DFT results

Formula & Space group & Method & Rigidity modulus [GPa] & Young's modulus [GPa] \\
\hline
Al$_{3}$Co$_{2}$ & I4/mmm & r²SCAN & 101 & 251 \\